Computed values

We ran optB88-vdW on an ultrathin sheet of LuTlPI (R3m) (layer count 3) (remark: doubtful) and found that its ionization potential is 5.50 eV. When the Al₂AsSb(100) surface (P4̄m2) (slab thickness = 14.8 Å) is calculated with revTPSS, the ionization potential is 4.95 eV. We ran PBEsol on the (10-11) surface of C (R-3) (10.3 Å film, hydrogen-capped) and found that its ionization potential is 3.92 eV. When the Cd₃SSe₂(100) surface (I4̄m2) (slab thickness = 6.5 Å) is calculated with PBEsol, the ionization potential is 5.69 eV.